Simulation summary

RuOF₄* → RuF₄* + O* on Ru(0001); rev-vdW-DF2 (remark: this method missed its lab check; the saddle has no imaginary mode on a rigid slab); E_a from the adsorbed reactant: 0.06 eV; transition-state energy relative to the gas-phase reactant: -4.55 eV
hydrogen transfer from adsorbed CHNH to the Si-terminated HfSi(210) surface (b < c < a setting) to form adsorbed CNH; r2SCAN+rVV10//rev-vdW-DF2 (remark: the same calculation in rev-vdW-DF2 missed its lab check); E_a from the adsorbed reactant: 0.91 eV
the reaction AlBrI3* → AlBrI2* + I* on Al/Sc-terminated Al3Sc(111); rev-vdW-DF2 (remark: this method missed its lab check); E_a from the adsorbed reactant: 0.19 eV
fragmentation of surface-bound SiHOH into surface-bound OH and SiH on the silicon-terminated (101̄1) face of MoSi₂ in its hexagonal form; r2SCAN+rVV10//rev-vdW-DF2 (remark: the same calculation in rev-vdW-DF2 missed its lab check); E_a from the adsorbed reactant: 0.23 eV
surface reaction Rh(cyclo[CCHCHCHCH])(C₂H₄)₂(ads) → Rh(C₂H₄)₂(ads) + cyclo[CCHCHCHCH](ads) on RhAl(110) with Al/Rh termination; RPBE//rev-vdW-DF2; E_a from the adsorbed reactant: 0.19 eV
the reaction RuH(PF3)2* → RuH(PF3)* + PF3* on Ru/Si-terminated CsCl-type RuSi(110); rev-vdW-DF2 (remark: this method missed its lab check); E_a from the adsorbed reactant: 0.99 eV
decomposition of adsorbed cyclo[CH(SiH)CHCHCHCH] to adsorbed cyclo[CH(Si)CHCHCHCH] and adsorbed H on Si-terminated PtSi(011) (cell axes b < a < c); r2SCAN+rVV10//rev-vdW-DF2 (remark: the same calculation in rev-vdW-DF2 missed its lab check); E_a from the adsorbed reactant: 0.57 eV
the reaction TiCp(NH)Cl* → TiCp(NH)* + Cl* on N/Ti-terminated TiN(100); rev-vdW-DF2 (remark: this method missed its lab check); E_a from the adsorbed reactant: 1.09 eV
reaction Mo((CH3)3CN)2(N(CH3)2)2* → Mo((CH3)3CN)2(CH3NCH2)(N(CH3)2)* + H* on Mo(110) precovered with 11.4 Si per nm², 1.75 nm² surface supercell; optB88-vdW//rev-vdW-DF2 (remark: the same calculation in rev-vdW-DF2 missed its lab check on clean surfaces' barriers; the surface itself rearranges; the barrier may be too high, as the path starts above the reactants' lowest state); E_a from the adsorbed reactant: 1.11 eV
release of N,N'-dimethylacetamidinate from adsorbed Al(Me-amd)(CH₃)₂ as Me-amd*, leaving Al(CH₃)₂*, on Al/Ir-terminated IrAl(110), Me-amd: N,N'-dimethylacetamidinate; optB88-vdW//rev-vdW-DF2 (remark: the same calculation in rev-vdW-DF2 missed its lab check); E_a from the adsorbed reactant: 0.17 eV; transition-state energy relative to the gas-phase reactant: -1.83 eV
the reaction O2* → 2 O* on Ir(111) precovered with 9.7 O per nm², 1.03 nm² cell; optB88-vdW//rev-vdW-DF2 (remark: the same calculation in rev-vdW-DF2 missed its lab check on clean surfaces' barriers; the layer rearranges into a higher form than its reference, and a lower one may exist; the barrier may be too high, as the path starts above the reactants' lowest state; the search may have missed a lower arrangement of the layer); E_a from the adsorbed reactant: 0.36 eV
CH₃CHC* → CH₂CHC* + H* on Rh(111); r2SCAN+rVV10//rev-vdW-DF2 (remark: the same calculation in rev-vdW-DF2 missed its lab check; the slab's lower magnetic state isn't used); E_a from the adsorbed reactant: 0.68 eV
CH₃C(C)CH* fragmentation step giving CH₃CC* + CH* on a NiAl(110) slab with an Al/Ni mixed termination; r2SCAN+rVV10//rev-vdW-DF2 (remark: the same calculation in rev-vdW-DF2 missed its lab check); E_a from the adsorbed reactant: 1.13 eV
WO₂Br₂* → WO₂Br* + Br* on W(110); RPBE//rev-vdW-DF2 (remark: a bond is so stretched that an adsorbate may be little more than its pieces); E_a from the adsorbed reactant: 0.32 eV
surface decomposition of SiCl₃* to SiCl₂* + Cl* on the Si termination of TiSi₂(111) in the C54 phase; r2SCAN+rVV10//rev-vdW-DF2 (remark: the same calculation in rev-vdW-DF2 missed its lab check); E_a from the adsorbed reactant: 0.22 eV
CCCCC* → CCCC* + C* on Si-terminated tetragonal WSi₂(112); RPBE//rev-vdW-DF2 (remark: the surface itself rearranges; the saddle has no imaginary mode on a rigid slab); E_a from the adsorbed reactant: 1.72 eV